Computed values

* (100) SrRhCoSi<sub>2</sub> surface (I-4m2), 6.0 Å thick film: HISS calculated E<sub>g</sub> 0.00 eV
* (10-10) TiTaC<sub>2</sub> surface (P-3m1), 3.6 Å thick film: PBEsol calculated E<sub>g</sub> 0.00 eV
* (11-20) Ba<sub>2</sub>NiP surface (R3m), 8.2 Å thick film: PBEsol average nearest-neighbor distance 2.616 angstrom, geometric slab thickness excluding atomic radii 6.608 angstrom, separation of the closest pair of atoms 2.231 angstrom
* (100) KAg<sub>2</sub>VO<sub>4</sub> surface (I-42m), 5.8 Å thick film: HISS calculated minimum direct energy gap 3.192 eV
* La<sub>2</sub>Pt<sub>4</sub>PdGa<sub>3</sub> (C222), lead-for-gallium substitution (8-fold site), substitution level 1/9: HSE06 (remark: doubtful: it includes the strain energy of another functional's geometry) substitutional energy 0.45 eV
* Rh2Co5Ni (R3m), (11-20) surface, 5.1 Å film: PBEsol surface energy per unit area 2.66 J/m2
* RhPt<sub>4</sub>Al<sub>5</sub> (P4/m), neutral aluminum-site vacancy (14-fold site), cell size N<sub>atoms</sub> = 30: PBEsol electronic density of states near the Fermi level (within about 0.4 eV) 0.440 states/eV per atom
* FrK2As (Fm-3m), Si substituting for As, 1 in 8: HSE06 (remark: doubtful) calculated width of the largest electronic gap close to E<sub>F</sub> 0.502 eV, calculated highest occupied to lowest unoccupied eigenvalue gap 0.502 eV
* SrCa3Mg4 (P4/mmm), neutral Sr-on-Mg antisite, 32-atom cell: PBEsol electronic density of states near the Fermi level (within about 0.4 eV) 0.871 states/eV per atom
* MgIn2Se4 (I-42m), (101) surface, 5.2 Å film: r2SCAN+SOC VBM depth below vacuum 6.49 eV
* PdFeCl<sub>4</sub> (I-4), aluminum-for-iron substitution, substitution level 1/4: PBEsol substitutional energy -2.48 eV
* RuAg2SOF4 (Cm): SCAN+rVV10 ΔH<sub>f</sub> -1.14 eV per atom
* Li<sub>2</sub>Cd<sub>2</sub>Ag (P4/m): LDA (VWN) electronic density of states near the Fermi level (within about 0.4 eV) 0.312 states/eV per atom
* ZnGa<sub>2</sub>SnN<sub>4</sub> (Pmm2): MACE-MPA-0 (machine-learned potential) Voigt–Reuss–Hill shear modulus 74.37 GPa, E<sub>VRH</sub> 190.2 GPa, Poisson's ratio (Voigt–Reuss–Hill average) 0.278, isotropic aggregate V<sub>P</sub> 6.290 km/s, isotropic aggregate V<sub>S</sub> 3.486 km/s, θ<sub>D</sub> from the mean sound velocity 493.3 K
* (010) Ti<sub>13</sub>Ni<sub>2</sub> surface (P-1), 12.8 Å thick film: vdW-DF2 (remark: doubtful: it includes the strain energy of another functional's geometry) surface energy per unit area 1.75 J/m2
* Y2ScGa2 (P4/mbm), neutral Ga vacancy, 30-atom cell, from the pure elements: r2SCAN-L (remark: doubtful: it includes the strain energy of another functional's geometry) defect formation enthalpy ΔH<sub>f</sub> 2.21 eV
* BaTaRhO<sub>6</sub> (P312), chlorine-for-oxygen substitution, 16.7% Cl substitution: r2SCAN calculated width of the largest electronic gap close to E<sub>F</sub> 1.176 eV, calculated highest occupied to lowest unoccupied eigenvalue gap 0.360 eV
* Pt<sub>3</sub>Cu<sub>8</sub> (C2/m), aluminum-for-platinum substitution (next to 11 Cu and 1 Pt), substitution level 1/9: r2SCAN+rVV10 electronic density of states near the Fermi level (within about 0.4 eV) 0.332 states/eV per atom
* Ga<sub>2</sub>S<sub>2</sub>Te (I4<sub>1</sub>md), arsenic-for-sulfur substitution, substitution level 1/12: optB88-vdW (remark: doubtful) total spin moment m<sub>s</sub> of the cell 0.333 Bohr magnetons, maximum spin magnetic moment on a single atom 0.060 Bohr magnetons
* (0001) V<sub>3</sub>Ru<sub>2</sub>Fe<sub>2</sub> surface (R-3m), 17.7 Å thick film: r2SCAN (remark: doubtful) average nearest-neighbor distance 2.505 angstrom, geometric slab thickness excluding atomic radii 16.91 angstrom, separation of the closest pair of atoms 2.366 angstrom
* BaZnS<sub>2</sub>O<sub>8</sub> (P-3), neutral sulfur self-interstitial, 36-atom supercell, elemental reference states: SevenNet-0 (machine-learned potential) defect formation enthalpy ΔH<sub>f</sub> 2.97 eV
* kyanite (Al<sub>2</sub>SiO<sub>5</sub>) (P-1): vdW-DF-cx calculated width of the largest electronic gap close to E<sub>F</sub> 5.748 eV, calculated highest occupied to lowest unoccupied eigenvalue gap 5.748 eV [lab value: band gap 9.4 eV (kyanite, 300 K, normal-incidence specular reflectance)]
* Chevrel-phase Mo<sub>3</sub>S<sub>4</sub>, chlorine-for-sulfur substitution (3-fold site), substitution level 1/16: PET-OMat-S (machine-learned potential) substitutional energy -0.61 eV
* CaNi<sub>3</sub>Sb<sub>2</sub> (C2/m): PET-OMat-S (machine-learned potential) (remark: without LO-TO splitting) ω<sub>max</sub>(Γ) 278 cm-1
* YMnC<sub>2</sub> (P6<sub>3</sub>/mmc), neutral manganese-site vacancy, cell size N<sub>atoms</sub> = 32: r2SCAN electronic density of states near the Fermi level (within about 0.4 eV) 0.339 states/eV per atom, spin polarization near the Fermi level 4.49 %, total spin moment m<sub>s</sub> of the cell 19.56 Bohr magnetons, maximum spin magnetic moment on a single atom 3.049 Bohr magnetons
* (100) orthorhombic perovskite BiInO<sub>3</sub> surface (Pna2<sub>1</sub>), 6.0 Å thick film: HSE06 surface energy per unit area 0.70 J/m2
* Ba2WAlO6 (I4/mmm), neutral O interstitial, 30-atom cell: BEEF-vdW electronic density of states near the Fermi level (within about 0.4 eV) 0.208 states/eV per atom
* Ca4PBr5 (C2/m), Sb substituting for P, 1 in 4: LDA calculated width of the largest electronic gap close to E<sub>F</sub> 1.776 eV, calculated highest occupied to lowest unoccupied eigenvalue gap 1.776 eV
* FePtCu2 (P4mm), neutral Pt vacancy, 32-atom cell: PBEsol+DMFT largest local d moment surviving at long times in the paramagnet 2.499 Bohr magnetons, largest instantaneous d-shell magnetic moment 2.734 Bohr magnetons
* (010) TiW<sub>2</sub>NbO<sub>8</sub> surface (Cmm2), 10.3 Å thick film: LDA (remark: doubtful: it includes the strain energy of another functional's geometry) surface energy per unit area 1.52 J/m2
* CoAl<sub>3</sub> (Cmcm), neutral aluminum-site vacancy (13-fold site), cell size N<sub>atoms</sub> = 24: BEEF-vdW electronic density of states near the Fermi level (within about 0.4 eV) 0.414 states/eV per atom
* Y2ZrZn3 (P-3m1): PET-OMAD-S (machine-learned potential) compression modulus 73 GPa